rhombohedral Ti₂Nb₂CrN₅ in R-3m, R-3m order with 43% unlike pairs / r²SCAN (remark: doubtful) / energy relative to the R-3m order with 29% unlike pairs -3.810 meV/atom
rhombohedral Pb₅SSe₂Te₂ in R-3m, R-3m order with 14% unlike pairs / r²SCAN / energy relative to the R-3m order with 29% unlike pairs 0.126 meV/atom